We ran DFT-PBEsol on a single W adatom on one layer of pseudomorphic Zn on Cu(111) (remark: not checked against measurements; the adatom is only metastable, as it can enter the surface; the adatom is metastable, as it's lower once it enters or rearranges the surface; functionals disagree on its spin; the added element's arrangement is assumed) and found that its barrier for exchange with a surface atom is 1.028 eV. When a single W adatom on one layer of pseudomorphic Au on Ru(0001) is calculated with r²SCAN+rVV10 (remark: not checked against measurements; the adatom is metastable, as it's lower once it enters or rearranges the surface; a lower route may have been missed; functionals disagree on its spin; the added element's arrangement is assumed), the barrier for exchange with a surface atom is 0.412 eV.